transition-state theory on rev-vdW-DF2//r2SCAN+rVV10 run on amorphous SiO₂ with 4.1 OH/nm², reaction O-[C6H12BO2]* + MoO2Cl2 → O-MoOCl2(O[C6H12BO2])* at a full inhibitor layer of pinacolborane (bound by HBpin + H* → BC6H12O2* + H2; 2.8 per nm²), 1.45 nm² surface unit cell, gas-phase pressure of 10 Pa (remark: not checked against measurements; an unconfirmed saddle; one patch of a glass that a learned potential made; the product can fall back, so it assumes a further step that takes 1 s; the reference layer relaxed to a lower form; the slab has a lower form; with estimated vibrations) finished: log10 of net reaction events per site per second at 250 °C, disregarding competing reactions = -14.3, log10 of net reaction events per site per second at 400 °C, disregarding competing reactions = -14.1, log10 of net reaction events per site per second at 550 °C, disregarding competing reactions = -14.0
transition-state theory on r2SCAN+rVV10 run on NH₂/NH-terminated amorphous Si₃N₄ (4.3 NH₂/nm², 4.3 NH/nm²), reaction [C4H7O2]* + MoCl5 → Cl* + [C4H7O2]MoCl4 at a full inhibitor layer of butanoic acid (bound by nPrCOOH + NH2* → C4H7O2* + NH3; 4.3 per nm²), less one molecule per cell,, 1.16 nm² surface unit cell, gas-phase pressure of 10 Pa (remark: not checked against measurements; an unconfirmed saddle; its edge-sharing tetrahedra may be unusually reactive; one patch of a glass that a learned potential made; the separated products may be too high; the slab has a lower form; with estimated vibrations) finished: log10 of net reaction events per site per second at 250 °C, disregarding competing reactions = -13.7, log10 of net reaction events per site per second at 400 °C, disregarding competing reactions = -11.1, log10 of net reaction events per site per second at 550 °C, disregarding competing reactions = -9.4
transition-state theory on HSE06-D3(BJ)//r2SCAN+rVV10 run on amorphous InGaZnO₄ with 6.9 OH/nm², reaction [C4H9S]* + HfCl4 → Cl* + [C4H9S]HfCl3 at a full inhibitor layer of butanethiol (bound by BuSH + OH* → C4H9S* + H2O; 5.2 per nm²), less one molecule per cell,, 1.16 nm² surface unit cell, gas-phase pressure of 10 Pa (remark: not checked against measurements; from a constrained structure, not a true saddle; in the adsorbed product the ligand only bridges to the surface; one patch of a glass that a learned potential made; the products lie above the transition state; the slab has a lower form; the top may be a constrained point on the way into the layer; with estimated vibrations) finished: log10 of net reaction events per site per second at 150 °C, disregarding competing reactions = -1.1, log10 of net reaction events per site per second at 250 °C, disregarding competing reactions = 0.3, log10 of net reaction events per site per second at 350 °C, disregarding competing reactions = 0.5
transition-state theory on rev-vdW-DF2//r2SCAN+rVV10 run on Ru(0001) (clean surface), reaction HfCp(NMe2)3 → C11H22HfN3* + H* (by C-H scission; HfCp(NMe2)3 = (cyclopentadienyl)tris(dimethylamido)hafnium) at a full inhibitor layer of HCOOH (bound by HCOOH → CHO2* + ½ H2; 7.6 per nm²), 1.57 nm² surface unit cell, gas-phase pressure of 10 Pa (remark: not checked against measurements; a product has no bond to the surface, and might desorb; an unconfirmed saddle; assumes that the H is carried off; the inhibitors move aside, over an unknown barrier; with estimated vibrations) finished: log10 of net reaction events per site per second at 150 °C, disregarding competing reactions = -9.2, log10 of net reaction events per site per second at 250 °C, disregarding competing reactions = -8.9, log10 of net reaction events per site per second at 350 °C, disregarding competing reactions = -8.6
transition-state theory on rev-vdW-DF2//r2SCAN+rVV10 run on clean TiN(100), reaction [C4H9O3P]H* + HfCl4 → [C4H9O3P]HfCl3* + HCl at a full inhibitor layer of butylphosphonic acid (bound by BuPO3H2 → PC4H10O3* + ½ H2; 5.6 per nm²), 1.78 nm² surface unit cell, gas-phase pressure of 10 Pa (remark: not checked against measurements; from a constrained structure, not a true saddle; its electronic state is in doubt; the final products' energy is unknown; with estimated vibrations) finished: log10 of net reaction events per site per second at 150 °C, disregarding competing reactions = -59.4, log10 of net reaction events per site per second at 250 °C, disregarding competing reactions = -48.3, log10 of net reaction events per site per second at 350 °C, disregarding competing reactions = -40.7
transition-state theory on optB88-vdW//r2SCAN+rVV10 run on Cu(111) (clean surface), reaction AlMe3 → C3H8Al* + H* (by C-H scission; AlMe3 = trimethylaluminium), 0.88 nm² surface unit cell, gas-phase pressure of 10 Pa (remark: r2SCAN+rVV10 missed its lab check on sticking probabilities; assumes that the H is carried off) finished: log10 of net reaction events per site per second at 150 °C, disregarding competing reactions = -4.2, log10 of net reaction events per site per second at 250 °C, disregarding competing reactions = -3.5, log10 of net reaction events per site per second at 350 °C, disregarding competing reactions = -3.0, log10 of net reaction events per site per second at 450 °C, disregarding competing reactions = -2.6
transition-state theory on optB88-vdW//r2SCAN+rVV10 run on Mo(110) (clean surface), reaction Hf(NMe2)4 → Hf(NMe2)3* + NMe2* (Hf(NMe2)4 = tetrakis(dimethylamido)hafnium) at a full inhibitor layer of acetylacetone (enol) (bound by Hacac → C5H7O2* + ½ H2; 3.3 per nm²), less one molecule per cell,, 1.54 nm² surface unit cell, gas-phase pressure of 10 Pa (remark: not checked against measurements; an unconfirmed saddle; the product can fall back, so it assumes a further step that takes 1 s; with estimated vibrations) finished: log10 of net reaction events per site per second at 150 °C, disregarding competing reactions = -11.1, log10 of net reaction events per site per second at 250 °C, disregarding competing reactions = -10.2, log10 of net reaction events per site per second at 350 °C, disregarding competing reactions = -10.8
transition-state theory on HSE06-D3(BJ)//r2SCAN+rVV10 run on amorphous Al₂O₃ with 7.2 OH/nm², reaction butanal → butanal* (bound by its C and its O), 1.11 nm² surface unit cell, gas-phase pressure of 10 Pa (remark: r2SCAN+rVV10 missed its lab check on sticking probabilities; includes a surface proton's move; one patch of a glass that a learned potential made; the product can fall back, so it assumes a further step that takes 1 s; the product is barely a minimum; the slab has a lower form; with estimated vibrations) finished: log10 of net reaction events per site per second at 150 °C, disregarding competing reactions = -8.8, log10 of net reaction events per site per second at 250 °C, disregarding competing reactions = -9.9, log10 of net reaction events per site per second at 350 °C, disregarding competing reactions = -10.7, log10 of net reaction events per site per second at 450 °C, disregarding competing reactions = -11.3
transition-state theory on rev-vdW-DF2//r2SCAN+rVV10 run on amorphous HfO₂ with 6.7 OH/nm², reaction O-H* + Hf(MeCp)2Me(OMe) → O-Hf(MeCp)2(OMe)* + CH4 (Hf(MeCp)2Me(OMe) = methoxo(methyl)bis(methylcyclopentadienyl)hafnium) at a full inhibitor layer of acetylacetone (enol) (bound by Hacac + OH* → C5H7O2* + H2O; 3.3 per nm²), 1.19 nm² surface unit cell, gas-phase pressure of 10 Pa (remark: not checked against measurements; a higher saddle may lie on the way; a spectator ligand has slipped on or left its metal; a surface atom is drawn up, over an unknown barrier; an unconfirmed saddle; one patch of a glass that a learned potential made; the separated products may be too high; with estimated vibrations) finished: log10 of net reaction events per site per second at 150 °C, disregarding competing reactions = -29.8, log10 of net reaction events per site per second at 250 °C, disregarding competing reactions = -25.1, log10 of net reaction events per site per second at 350 °C, disregarding competing reactions = -21.8
transition-state theory on rev-vdW-DF2//r2SCAN+rVV10 run on W(110) (clean surface), reaction MoCp2H2 → C10H11Mo* + H* (by C-H scission; MoCp2H2 = bis(cyclopentadienyl)dihydridomolybdenum) at a full inhibitor layer of acetylacetone (enol) (bound by Hacac → C5H7O2* + ½ H2; 2.7 per nm²), 1.48 nm² surface unit cell, gas-phase pressure of 10 Pa (remark: not checked against measurements; assumes that the H is carried off; the inhibitors move aside, over an unknown barrier; with estimated vibrations) finished: log10 of net reaction events per site per second at 150 °C, disregarding competing reactions = -26.1, log10 of net reaction events per site per second at 250 °C, disregarding competing reactions = -21.4, log10 of net reaction events per site per second at 350 °C, disregarding competing reactions = -18.1
transition-state theory on HSE06-D3(BJ)//r2SCAN+rVV10 run on amorphous TiO2 with 4.1 OH per nm², reaction O-H* + RuCp2 → O-Ru(C5H5)* + CpH (RuCp2 = bis(cyclopentadienyl)ruthenium), 1.46 nm² cell, gas at 10 Pa (remark: r2SCAN+rVV10 missed its lab check on sticking probabilities; one patch of a glass that a learned potential made) finished: log10 of net reaction events per site per second at 150 °C, disregarding competing reactions = -10.0, log10 of net reaction events per site per second at 250 °C, disregarding competing reactions = -7.2, log10 of net reaction events per site per second at 350 °C, disregarding competing reactions = -6.0, log10 of net reaction events per site per second at 450 °C, disregarding competing reactions = -5.3